{"formula": "CsBrF6", "sg": "R-3, rhombohedral", "xc": "GW (G₀W₀@PBE)", "calculated VBM–CBM gap [eV]": 6.98}
{"formula": "Ge2Si", "sg": "C2/m, monoclinic", "case": "+0.5% biaxial strain parallel to (001)", "xc": "GW (G₀W₀@PBEsol)", "calculated VBM–CBM gap [eV]": 0.83}
{"formula": "R8 Sn", "lab value": "Sn (α, Fd-3m): band gap = 0.0 eV (300 K)", "xc": "LDA (VWN)", "calculated VBM–CBM gap [eV]": 0.00}
{"formula": "Al3InP4", "sg": "Amm2, orthorhombic", "case": "uniaxial strain ∥ [100]: +0.75%", "xc": "r²SCAN+rVV10", "calculated VBM–CBM gap [eV]": 1.75}
{"formula": "HfWTi2O8", "sg": "Cm, monoclinic", "xc": "PBEsol", "calculated VBM–CBM gap [eV]": 0.00}
{"formula": "YAl2GaN4", "sg": "Cmmm, orthorhombic", "xc": "PBE0", "calculated VBM–CBM gap [eV]": 3.73}
{"formula": "MnFe2Pt2Co7", "sg": "Pmm2, orthorhombic", "case": "+1.5% shear, axes [100] and [010]", "xc": "PBE", "calculated VBM–CBM gap [eV]": 0.00}
{"formula": "tetragonal PbTiO3", "xc": "GW (G₀W₀@PBE)", "calculated VBM–CBM gap [eV]": 3.49}
{"formula": "Zr4WC5", "sg": "R-3m, rhombohedral", "xc": "PBE", "calculated VBM–CBM gap [eV]": 0.00}
{"formula": "In2GeHfO7", "sg": "Cm", "case": "+1.5% biaxial strain in the (001) plane", "xc": "PBEsol", "calculated VBM–CBM gap [eV]": 2.39}
{"formula": "InGaS2", "sg": "P-6m2", "case": "+2.25% biaxial strain in the (0001) plane", "xc": "LDA (VWN)", "calculated VBM–CBM gap [eV]": 0.39}
{"formula": "CoNiGeSi", "sg": "P4mm, tetragonal", "case": "+3% biaxial strain parallel to (100)", "xc": "PBEsol", "calculated VBM–CBM gap [eV]": 0.00}
{"formula": "BiRuO3", "sg": "R3c, rhombohedral", "xc": "HSE06", "calculated VBM–CBM gap [eV]": 0.00}
{"formula": "FeCdSb2S2", "sg": "Pm, monoclinic", "xc": "LDA", "calculated VBM–CBM gap [eV]": 0.00}
{"formula": "PbSi6C", "sg": "P1", "xc": "r²SCAN+rVV10", "calculated VBM–CBM gap [eV]": 0.00}
{"formula": "Al2PBi", "sg": "P3m1", "case": "+2.4% biaxial strain in the (11-20) plane, other dimensions held", "xc": "HSEsol", "remark": "doubtful: the step to a band edge, which was taken from another method's bands, may not hold here", "calculated VBM–CBM gap [eV]": 0.00}